1. the reaction SiCl* → Cl* + Si* on Si-terminated TiSi(210) (axes b < c < a): harmonic transition-state theory on r²SCAN+rVV10//rev-vdW-DF2 (remark: the same calculation in rev-vdW-DF2 missed its lab check on barriers) log10 of the forward rate constant in s⁻¹ (200 °C) 11.2, log10 of the forward rate constant in s⁻¹ (300 °C) 11.5, log10 of the forward rate constant in s⁻¹ (400 °C) 11.7, log10 of the backward rate constant in s⁻¹ (300 °C, per site at unit coverages) 8.0